According to r2SCAN+rVV10, SmSI (R-3m) (at 300 K) has a median group velocity of heat-carrying phonons along the direction of highest thermal conductivity of 1.3 km s⁻¹ and a median relaxation time of heat-carrying phonons along the highest-κ direction of 12 ps. According to r²SCAN, NaCdAlF6 (Pnma) (at 300 K) has a v_median of heat carriers along the axis of smallest κ of 2.0 km s⁻¹ and a median relaxation time of heat-carrying phonons along the lowest-κ direction of 8.4 ps. At the r²SCAN level, KLaO₂ (No. 166) (at 300 K) shows a median group velocity of heat-carrying phonons along the direction of highest thermal conductivity of 2.3 km s⁻¹ and a median relaxation time of heat-carrying phonons along the highest-κ direction of 4.8 ps. According to r2SCAN+rVV10, GeSeS (No. 25) (at 600 K) has a v_median of heat carriers along the axis of smallest κ of 1.2 km s⁻¹ and a median relaxation time of heat-carrying phonons along the lowest-κ direction of 16 ps. According to r2SCAN+rVV10, GeSbP (No. 6) (at 300 K) has a median group velocity of heat-carrying phonons along the direction of highest thermal conductivity of 1.8 km s⁻¹ and a median relaxation time of heat-carrying phonons along the highest-κ direction of 48 ps. According to r²SCAN, AgSbO₃ (silver antimonate) (No. 12) (at 300 K) has a v_median of heat carriers along the axis of smallest κ of 2.1 km s⁻¹ and a median relaxation time of heat-carrying phonons along the lowest-κ direction of 11 ps. According to r2SCAN+U, BaNi₃FeO₈ (No. 12) (at 300 K) has a median group velocity of heat-carrying phonons along the direction of highest thermal conductivity of 3.3 km s⁻¹ and a median relaxation time of heat-carrying phonons along the highest-κ direction of 5.5 ps. At the r2SCAN+rVV10 level, Cs₂La₂CeS₆ (No. 12) (at 600 K) shows a median group velocity of heat-carrying phonons along the direction of highest thermal conductivity of 1.6 km s⁻¹ and a median relaxation time of heat-carrying phonons along the highest-κ direction of 2.9 ps. At the r2SCAN+U level, NaCr₃O₈ (No. 12) (at 300 K) shows a v_median of heat carriers along the axis of smallest κ of 1.4 km s⁻¹ and a median relaxation time of heat-carrying phonons along the lowest-κ direction of 2.3 ps. At the r2SCAN+U level, RbV(HPO₃)₂ (No. 36) (at 300 K) shows a median group velocity of heat-carrying phonons along the direction of highest thermal conductivity of 2.5 km s⁻¹ and a median relaxation time of heat-carrying phonons along the highest-κ direction of 4.0 ps. According to r2SCAN+U, Cr(SO₄)F (No. 15) (at 600 K) has a v_median of heat carriers along the axis of smallest κ of 1.8 km s⁻¹ and a median relaxation time of heat-carrying phonons along the lowest-κ direction of 1.3 ps. At the r²SCAN level, Sr4N2Se (Cmcm) (at 300 K) shows a median group velocity of heat-carrying phonons along the direction of highest thermal conductivity of 1.7 km s⁻¹ and a median relaxation time of heat-carrying phonons along the highest-κ direction of 1.7 ps. At the r2SCAN+rVV10 level, PdGeS3 (C2/m) (at 300 K) shows a median group velocity of heat-carrying phonons along the direction of highest thermal conductivity of 2.8 km s⁻¹ and a median relaxation time of heat-carrying phonons along the highest-κ direction of 22 ps. According to r2SCAN+U, V(CO₃)₂ (vanadium(IV) carbonate) (No. 14) (at 600 K) has a v_median of heat carriers along the axis of smallest κ of 1.7 km s⁻¹ and a median relaxation time of heat-carrying phonons along the lowest-κ direction of 1.4 ps. At the r²SCAN level, Ba(AsF₆)F (No. 2) (at 300 K) shows a v_median of heat carriers along the axis of smallest κ of 0.99 km s⁻¹ and a median relaxation time of heat-carrying phonons along the lowest-κ direction of 3.0 ps. According to r2SCAN+rVV10, BaAu₂SiSe₄ (No. 23) (at 300 K) has a median group velocity of heat-carrying phonons along the direction of highest thermal conductivity of 1.0 km s⁻¹ and a median relaxation time of heat-carrying phonons along the highest-κ direction of 8.6 ps. At the r²SCAN level, Gd₂Hf₂O₅S₂ (No. 139) (at 600 K) shows a v_median of heat carriers along the axis of smallest κ of 1.9 km s⁻¹ and a median relaxation time of heat-carrying phonons along the lowest-κ direction of 21 ps. According to r²SCAN, Sr₂Fe₂OSe₂F₂ (No. 139) (at 600 K) has a v_median of heat carriers along the axis of smallest κ of 1.7 km s⁻¹ and a median relaxation time of heat-carrying phonons along the lowest-κ direction of 2.9 ps. According to r²SCAN, BaGeTeO₆ (No. 163) (at 300 K) has a median group velocity of heat-carrying phonons along the direction of highest thermal conductivity of 2.1 km s⁻¹ and a median relaxation time of heat-carrying phonons along the highest-κ direction of 11 ps. At the r²SCAN level, BaSb₂O₆ (barium antimonate) (No. 162) (at 600 K) shows a median group velocity of heat-carrying phonons along the direction of highest thermal conductivity of 2.2 km s⁻¹ and a median relaxation time of heat-carrying phonons along the highest-κ direction of 4.7 ps. At the r²SCAN level, Gd₂S₃ (gadolinium sesquisulfide) (No. 62) (at 300 K) shows a v_median of heat carriers along the axis of smallest κ of 1.8 km s⁻¹ and a median relaxation time of heat-carrying phonons along the lowest-κ direction of 12 ps. At the r2SCAN+rVV10 level, SnSe₂ (tin diselenide) (No. 166) (at 600 K) shows a v_median of heat carriers along the axis of smallest κ of 1.4 km s⁻¹ and a median relaxation time of heat-carrying phonons along the lowest-κ direction of 43 ps. At the r2SCAN+rVV10 level, CsHoCoSe3 (Cmcm) (at 300 K) shows a v_median of heat carriers along the axis of smallest κ of 0.98 km s⁻¹ and a median relaxation time of heat-carrying phonons along the lowest-κ direction of 18 ps. According to r2SCAN+rVV10, TlHgO (No. 12) (at 300 K) has a median group velocity of heat-carrying phonons along the direction of highest thermal conductivity of 1.3 km s⁻¹ and a median relaxation time of heat-carrying phonons along the highest-κ direction of 9.3 ps. At the r2SCAN+rVV10 level, RbDy₂Cl₇ (No. 62) (at 300 K) shows a median group velocity of heat-carrying phonons along the direction of highest thermal conductivity of 1.4 km s⁻¹ and a median relaxation time of heat-carrying phonons along the highest-κ direction of 2.9 ps. At the r²SCAN level, O3-type sodium chromium disulfide (at 300 K) shows a v_median of heat carriers along the axis of smallest κ of 1.8 km s⁻¹ and a median relaxation time of heat-carrying phonons along the lowest-κ direction of 7.0 ps. According to r2SCAN+rVV10, NiPtS₄ (No. 10) (at 600 K) has a v_median of heat carriers along the axis of smallest κ of 1.1 km s⁻¹ and a median relaxation time of heat-carrying phonons along the lowest-κ direction of 32 ps. According to r²SCAN, KYbS₂ (No. 166) (at 300 K) has a v_median of heat carriers along the axis of smallest κ of 1.6 km s⁻¹ and a median relaxation time of heat-carrying phonons along the lowest-κ direction of 34 ps. According to r2SCAN+U, SrMnIrO₆ (No. 149) (at 300 K) has a median group velocity of heat-carrying phonons along the direction of highest thermal conductivity of 2.1 km s⁻¹ and a median relaxation time of heat-carrying phonons along the highest-κ direction of 11 ps. According to r²SCAN, Rb₂NaAl₃F₁₂ (No. 11) (at 300 K) has a v_median of heat carriers along the axis of smallest κ of 1.6 km s⁻¹ and a median relaxation time of heat-carrying phonons along the lowest-κ direction of 4.0 ps. At the r2SCAN+U level, FeV(PO₄)₂F₂ (No. 2) (at 300 K) shows a median group velocity of heat-carrying phonons along the direction of highest thermal conductivity of 2.9 km s⁻¹ and a median relaxation time of heat-carrying phonons along the highest-κ direction of 7.1 ps. According to r2SCAN+rVV10, BiTeSe (C2/m) (at 600 K) has a v_median of heat carriers along the axis of smallest κ of 1.1 km s⁻¹ and a median relaxation time of heat-carrying phonons along the lowest-κ direction of 8.8 ps.